DFT results

According to r2SCAN+rVV10, tetragonal SrTiO3(001) with TiO2 termination, initially bare, after uptake of 5.0 HBr/nm² (surface area of 1.21 nm² per cell) (remark: a rebuilt layer, which a real surface needn't reach) has a shift of the vacuum level from the unmodified surface, relative to the potential deep in the slab of 1.31 eV.

At the DD-RSH-CAM level, a Ni-for-Ce substitution (Ni(Ce)) in ceria (CeO2) (space group No. 225) (remark: this charge state isn't settled) shows a nearest-neighbour Ni–O distance, charge state +6 of 1.87 Å, an off-center displacement of Ni (charge state +6) of 1.12 Å, a nearest-neighbour Ni–O distance, charge state +5 of 1.96 Å, an off-center displacement of Ni (charge state +5) of 0.78 Å, a nearest-neighbour Ni–O distance, charge state +1 of 2.02 Å and an off-center displacement of Ni (charge state +1) of 0.84 Å.

According to DD-r2SCAN, a Sb-for-Hf substitution (Sb(Hf)) in ordered Hf0.5Zr0.5O2 (space group No. 7) (net magnetization 0 μB (q = -3), 1 μB (q = -4), metastable geometry for q = -4) (remark: one charge is never the lowest (negative U); the same atoms are lower as another defect; from an extrapolated curve; such barriers missed their lab check, and real ones can be far lower) has a classical electron capture barrier at charge -3 from the configuration coordinate diagram of 0.22 eV and a Marcus electron-capture barrier, q = -3 of 0.21 eV.

According to DFT (r2SCAN), a Zn atom (bonded to 4 O; 3.12 Å from the defect) at an O vacancy (charge +2; the missing O was bonded to 1 In and 3 Zn; nearest metals Zn at 2.3 Å, Zn at 2.3 Å, Zn at 2.5 Å, In at 2.5 Å and Zn at 3.1 Å) in amorphous indium-zinc oxide (1:3 In:Zn) (remark: such values missed their lab check; a learned potential made the glass; includes a lasting rearrangement of the glass) has a nuclear quadrupole coupling constant C_Q of ⁶⁷Zn of -14.7 MHz and an EFG asymmetry parameter η of 0.61.

According to ωB97X-D3(BJ), the reactant complex of the gas-phase protolysis W((CH3)3CN)2(N(CH3)2)2 + N2H4 → W((CH3)3CN)2(N(CH3)2)(NH2NH) + HN(CH3)2 (2S+1 = 1) has a ΔS with respect to the free reactants at 298 K and 1 bar of -155.9 J/(mol K) and a Σq_Hirshfeld (atoms of reactant 1) of 0.04 e.

At the DFT-PBEsol level, a Ni adatom on Os(0001) (remark: the same calculation in r2SCAN+rVV10 missed its lab check on metal adatoms) shows an adatom adsorption energy E_ads (gas-phase atom as zero, negative if bound) of -5.102 eV.

According to HISS, Sb on Si's site near the interface of nitrided SiO2 on the polar faces of 4H-SiC (3.1 Å into the 4H-SiC from interface 1, the Si face, (0001), of 4H-SiC against nitrided SiO2) (remark: one site in one model; shallow levels aren't counted) has a stable charge state in the p-type limit (EF at the top of the 4H-SiC valence band) of 1 e and a stable charge state at the CBM of 4H-SiC of -1 e.

According to DFT (r2SCAN), a freestanding 3 nm thick membrane with (010) surface orientation, made of NiSi (nickel monosilicide) (space group No. 62) (slab of 18 atomic layers, ordered N adlayer (3.5 atoms/nm²) on the top surface, 300 K, transport along [100], projected onto atomic spheres) has a ballistic conductance projected onto layer 12 from the top (Ni + Si), normalized to the total of 5.7 %, a ballistic conductance projected onto layer 13 from the top (Ni + Si), normalized to the total of 5.6 %, a ballistic conductance projected onto layer 14 from the top (Ni + Si), normalized to the total of 5.4 %, a ballistic conductance projected onto layer 15 from the top (Ni + Si), normalized to the total of 5.4 %, a ballistic conductance projected onto layer 16 from the top (Ni + Si), normalized to the total of 5.4 % and a ballistic conductance projected onto layer 17 from the top (Ni + Si), normalized to the total of 5.6 %.

At the HSE06 ΔSCF on r2SCAN+rVV10 geometries level, an Al atom (in C4H10Al; bonded to 2 C, and to 2 O of the surface) of the adsorbed product of the step O-H* + AlEt3 → O-AlEt2* + C2H6 on monoclinic ZrO2(001) hydroxylated to 7.5 bridged OH groups/nm² (0.93 nm⁻² coverage) (remark: its lab check passed, but had no case like this; its calibration, in a metal, may not carry over; the product may have lower forms) shows an Al 2p3/2 core-level binding energy (CLBE, from the surface's pre-adsorption vacuum level, aligned to one measured peak) of 77.29 eV.

According to PBEsol on HSE06 geometries, a N–Li defect pair (N(O)–Li(i)) in ZnO (zinc oxide) (charge +1, spin 1/2, about Cs symmetry, nucleus: O with 1 Li at 1.92 Å and 4 Zn at 2.02 to 2.08 Å, 3.03 Å from the atom with the most spin, mean of 2 alike) has an a_iso(¹⁷O) of -3.59 MHz, a ¹⁷O dipolar hyperfine coupling T (A∥ = a_iso + 2T) of -3.86 MHz, an eQV_zz/h at the ¹⁷O nucleus of 0.38 MHz and a Voronoi spin population of the atom of 0.022 electrons.

At the DFT (r2SCAN) level, a Ta–vacancy defect pair (Ta(W)–V(W)) in 2H-tungsten disulfide (space group No. 194) (2H polytype, experimental lattice constants, charge state -1) (remark: such values missed their lab check, which had only other elements) shows an average initial-state S 2p core-level shift (CLS, binding-energy scale) from pristine bulk for 2 atoms in the shell 3.7 Å from the defect center, higher in value of the shell's 2 environments of -0.66 eV, an initial-state W 4f core-level binding energy shift relative to the pristine crystal, averaged over 2 atoms at 4.2 Å from the defect center (lower value of 2 inequivalent site types at that distance) of -0.42 eV, an average initial-state W 4f core-level shift (CLS, binding-energy scale) from pristine bulk for 2 atoms in the shell 4.2 Å from the defect center, higher in value of the shell's 2 environments of -0.10 eV and a W 4f binding energy shift relative to defect-free bulk in the initial-state approximation (single atom 4.7 Å from the defect centre) of -0.11 eV.

At the LAK + Landauer transport level, Ag at the (11-22)[1-100] symmetric tilt grain boundary in hcp Ru (solute in place of Ru, solute density per area 4.23 nm⁻²) (remark: the same calculation in r2SCAN missed its lab check on pure metals' clean boundaries; may not be converged) shows an increase in resistance-area product over the clean boundary of 0.219 fΩ m², a specific resistance of 0.613 fΩ m², a mean electron reflectance of 50.8 % and a Landauer conductance per unit area of 0.8288 ×10¹⁵ S/m².

At the LAK on r2SCAN geometries level, an O atom (bonded to 3 Ga; 3.19 Å from the defect) (the lower in coupling of 2 such) at interstitial H (charge -1; as a hydroxyl; nearest metals Ga at 2.4 Å, Ga at 2.5 Å, Ga at 2.6 Å, Ga at 2.6 Å and Ga at 2.9 Å) in amorphous form of Ga2O3 (remark: such values missed their lab check; a learned potential made the glass; metals trap two of the electrons; includes a lasting rearrangement of the glass) shows a ¹⁷O NMR quadrupolar coupling parameter C_Q of 2.77 MHz.

According to r2SCAN on HSE06 geometries, a Mg–Mo defect pair (Mg(In)–Mo(In)) in bixbyite indium oxide (defect charge +1, S = 1/2, In positions (6 × O, d_avg = 2.18 Å) and (6 × O, d_avg = 2.19 Å), ~C1 point symmetry) has a total spin population on the In atoms of 0.04 electrons, a total spin population on the Mg atoms of 0.00 electrons, a total spin population on the Mo atoms of 0.80 electrons and a total spin population on the O atoms of 0.16 electrons.

According to ωB97X-D3(BJ), the TS of the ligand exchange AlH(CH3)2(g) + GeH4(g) → AlH2(CH3)(g) + GeH3CH3(g) (on the S = 0 spin surface) has a r_Al–C (breaking bond) of 2.09 Å, an order of the breaking aluminum-carbon bond from Mayer analysis of 0.65, a r_Ge–H (breaking bond) of 1.82 Å, an order of the breaking germanium-hydrogen bond from Mayer analysis of 0.39, a length of the forming Al–H bond of 1.66 Å and a Mayer bond order between the bond-forming Al and H atoms of 0.50.

According to rev-vdW-DF2, the reaction Ti(C6H6)* → Ti(cyclo[CCHCHCHCHCH])* + H* on Si/Ti-terminated C54-TiSi2(131) (axes a < b < c) (remark: this method puts whole depositions too far uphill) has a ΔrE for separately adsorbed species of 0.29 eV.

At the HSE06 on r2SCAN geometries level, an O atom (bonded to 2 In and 1 Ga at 1.86 to 2.06 Å) in amorphous indium-gallium oxide (1:1 In:Ga) (quenched structure 7, no defects) (remark: such values missed their lab check; a learned potential made the glass) shows a ¹⁷O NMR quadrupolar coupling parameter C_Q of 5.66 MHz.

According to hybrid DFT (HSE06), a F–Y defect pair (F(O)–Y(Hf)) in monoclinic hafnium oxide (space group No. 14) (charge -1, spin 1/2, on the O site with 3 Hf at a mean 2.08 Å, about C1 symmetry, nucleus: Hf with 7 O at 2.05 to 2.24 Å, 3.37 Å from the atom with the most spin) has a Voronoi spin population of the atom of 0.029 electrons, a Ns↑ − Ns↓ in the atom's PAW sphere of 0.001 electrons and a d-orbital spin population in the atom's PAW sphere of 0.028 electrons.

According to ωB97M-V/C-PCM//B3LYP-D4, the aqueous cleavage of the Si-Si bond of SiH2(NH2)-SiH3 (a cluster model of silicon-rich nitride) by F⁻ (3 additional explicit water molecules, 1 M etchant, associative mechanism) (remark: this method missed its lab check; the change with temperature is unreliable) has a common logarithm of the transition-state theory (TST) rate per bond per second in 1 molar etchant at 80 °C of 2.0.

At the DFT (r2SCAN) level, an O atom (bonded to 3 Ga at 1.84 to 1.92 Å) in amorphous gallium-zinc oxide (5:1 Ga:Zn) (quenched structure 6, no defects) (remark: such values missed their lab check; a learned potential made the glass) shows a ¹⁷O NMR quadrupolar coupling parameter C_Q of 6.69 MHz and an EFG asymmetry parameter η of 0.25.

At the RPBE//rev-vdW-DF2 level, the reaction Mo((CH3)3CNH)((CH3)3CN)N* + H* → Mo((CH3)3CN)N* + (CH3)3CNH2* on Mo/N-terminated β-Mo2N(001) (remark: the barrier may be far too high, as the path may not begin at the reactant's lowest pose; only an estimate, as no saddle converged) shows a ΔE‡ from the separately adsorbed reactants of 1.71 eV.

According to PBE0-D3(BJ)//ωB97X-D3(BJ), the reactant complex of the gas-phase oxidative addition Ir(MeCp) + Cl2 → Ir(MeCp)Cl2 (triplet state) (remark: not checked against measurements; strong spin-orbit coupling is left out) has an enthalpy relative to the separated reactants at 298 K of -15.4 kJ/mol.

At the DFT (r2SCAN) level, an H atom (neighbours Ga at 1.80 Å (which has 4 O), In at 1.97 Å (4 O), In at 2.41 Å (5 O); nearest O at 2.43 and 2.58 Å) at an O vacancy holding one H (charge -1; as H on metal; the missing O was bonded to 2 In and 1 Ga; nearest metals Ga at 1.9 Å, In at 2.2 Å, In at 2.3 Å, In at 3.0 Å and In at 3.6 Å) in amorphous indium-gallium oxide (2:1 In:Ga) (remark: such values missed their lab check, which had only other elements; a learned potential made the glass; it may ionize in a larger cell; metals trap two of the electrons, and in HSE06 such forms are almost never as stable as charge +1; includes a lasting rearrangement of the glass) shows a ²H QCC (C_Q) of 0.035 MHz and an EFG asymmetry parameter η of 0.85.

According to r2SCAN+rVV10, SiMe2(NMe2)2 adsorbed on fluorinated anatase TiO2(101), with 5.2 terminal F and 5.2 bridging F per nm² (coverage 0.86 per nm², intact) (remark: the gap nearly closes, so it's sensitive to the cell and method) has a shortest nonbonded H···F distance between adsorbate H and surface F of 2.35 Å, a largest adsorption-induced change in Si-N bond length of 0.035 Å and a largest adsorption-induced change in Si-C bond length of -0.021 Å.

At the DFT (r2SCAN) level, As on Si's site at the Si core of the Lomer edge dislocation in SiC (space group F-43m) (Burgers vector 1/2⟨110⟩, line along ⟨110⟩, glide plane (001), core structure: 5/7 ring, one defect per 12.3 Å of line) (remark: the crystal between the cell's cores is strongly sheared) shows a dNN(As), bulk, q = +1 of 1.93 Å and a Lowdin charge of As, bulk defect in charge state +1 of 1.17 e.

According to PBEsol ΔSCF on r2SCAN+rVV10 geometries, a C atom (in CH2; bonded to 2 H, and to F and Al of the surface) of reacted CH2 (turned into CH2F (with F from the slab, on Al)) on fluorinated α-Al2O3(0001) (15.3 bridging F/nm²) (0.73 nm⁻² coverage) (remark: not checked against measurements; other products may be lower) has a XPS chemical shift of C 1s vs. C bonded to 4 H in CH4(g) of 0.97 eV.

At the PBEsol ΔSCF on r2SCAN+rVV10 geometries level, an O atom (bonded to H and C, and to Cu of the surface; donating an H bond to O) of intact adsorbed EtOH on clean (111)-oriented Cu2O surface (0.81 nm⁻² coverage) (remark: not checked against measurements; another termination may be more stable; the surface is metastable, as it has a lower form; includes a rearrangement of the slab) shows a ΔBE of O 1s vs. O bonded to H and C in gas-phase C2H5OH of -0.09 eV.

At the DFT (r2SCAN) level, Ta migration by the vacancy mechanism in HfB2 (space group P6/mmm) (on Hf's site, paired with a vacancy of Hf) (remark: not checked against measurements; may not be converged with the cell's size) shows an Eb(solute–vacancy), with Eb > 0 for attraction of 0.35 eV.

According to DFT (r2SCAN), D1a Ni4W (remark: not checked against measurements) has an electron-phonon mass enhancement parameter λ of 0.226, a transport e-ph coupling strength in the a direction, λtr,a of 0.275, a transport electron-phonon coupling strength λtr for current along c of 0.281 and an ω_log of 21.6 meV.

At the r2SCAN ΔSCF level, an O atom (neighbours In at 2.07 Å (which has 5 O), In at 2.21 Å (5 O), In at 2.26 Å (6 O), In at 2.28 Å (6 O); 2.63 Å from the defect) at interstitial H (charge -1; as H on metal; nearest metals In at 1.8 Å, In at 1.9 Å, Zn at 2.9 Å, In at 3.0 Å and In at 3.2 Å) in amorphous indium-zinc oxide (2:1 In:Zn) (remark: not checked against measurements; a learned potential made the glass; usually not the lowest form at this charge; without the cell's charged background, about 0.2 eV higher per unit of positive charge) shows an EB(O 1s) − ⟨EB(O 1s, defect-free film)⟩ of -0.17 eV.

According to HSE06 on r2SCAN geometries, an O atom (bonded to 1 In and 2 Ga; 2.98 Å from the defect) at an O vacancy holding one H (charge +1; as H on metal; the missing O was bonded to 1 In and 2 Ga; nearest metals Ga at 1.7 Å, Ga at 2.2 Å, In at 2.3 Å, In at 3.0 Å and Zn at 3.4 Å) in amorphous In-Ga-Zn oxide (In:Ga:Zn = 2:1:1) (remark: such values missed their lab check; a learned potential made the glass) has a ¹⁷O NMR quadrupolar coupling parameter C_Q of -4.80 MHz.

At the DFT (r2SCAN) level, Ca on Al's site next to Si on Al's site in wurtzite AlN (space group P63mc) (charge 0) (remark: such values missed their lab check, which had only other elements) shows an Al 2p binding energy shift relative to defect-free bulk in the initial-state approximation (single atom 4.8 Å from the defect centre) of -0.34 eV.